formula; case; functional; remark; Ir 4f7/2 binding energy (referenced to the Fermi level, calibrated to one measured line) [eV]; iridium 4f7/2 core-electron binding energy shift (ΔCEBE) from the same level in the substrate [eV]
adsorbate-free Ir(111); "surface Ir atom (bonded to 9 Ir, and to N of the adsorbate; 0.3 Å above the adsorbate-free surface's top heavy atom; one of 3 alike) beside intact adsorbed ZrCp(NMe2)3, coverage 0.98 × 10¹⁴ cm⁻²"; PBEsol ΔSCF on r²SCAN+rVV10 geometries; "its lab check passed, but had no case like this; at best metastable, as a reacted form is lower"; 60.62; -0.19